First-principles data

Compound; Case; Functional; Remark; (+1/0) charge transition level above the VBM of amorphous Y2O3 [eV]
interstitial-type H defect near the boundary of non-crystalline Y2O3 on non-crystalline SiO2; a-Y2O3, 5.6 Å from interface 2, bonding 1 O + 1 Y (charge +1) / 4 Y (charge -2); HISS; "one site in one model; a metastable level in HSE06; the H stays a proton, with its electrons on the stack's own atoms; the same calculation in HSE06 missed its lab check"; 4.43